{"compound": "CoSi₂", "space_group": "Fm3̄m, #225", "system": "Na diffusing by the vacancy mechanism, substituting for Si, as a complex with a vacant Si site", "method": "RPBE on r2SCAN geometries", "remark": "the same calculation in r2SCAN missed its lab check", "activation energy of diffusion at a fixed vacancy concentration [eV]": 0.60}
{"compound": "InGaZnO₄ in the amorphous phase", "system": "Zn atom (neighbours O at 1.90, 1.96 and 1.98 Å; nearest metal Zn at 3.14 Å; 2.8 Å from the defect) at interstitial H (charge +1; as a hydroxyl; nearest metals Zn at 2.3 Å, Ga at 2.4 Å, Zn at 2.8 Å, In at 3.0 Å and Ga at 3.1 Å)", "method": "LAK on r2SCAN geometries", "remark": "such values missed their lab check; a learned potential made the glass; the structure isn't a minimum in HSE06; includes a lasting rearrangement of the glass", "⁶⁷Zn C_Q [MHz]": 34.3, "electric field gradient asymmetry parameter": 0.62}
{"compound": "gaseous MnI(CO)3", "system": "name: tricarbonyliodomanganese", "method": "ωB97X-D3(BJ)", "remark": "a ground state's spin is unsure", "Hirshfeld charge q(Mn) [e]": 0.07, "Hirshfeld charge q(I) [e]": -0.14, "stockholder (Hirshfeld) charge on each carbon monoxide ligand [e]": 0.02}
{"compound": "layered hexagonal ZnO alloyed with Mg (50% of the cation sublattice), flat layers imposed", "system": "εxx = εyy = +2% referred to the wurtzite phase's (0001) plane, one SQS realization, Zn₂₄Mg₂₄O₄₈", "method": "DFT (LDA)", "remark": "not checked against measurements", "a-axis length [Å]": 3.280, "c-axis lattice constant [Å]": 4.443}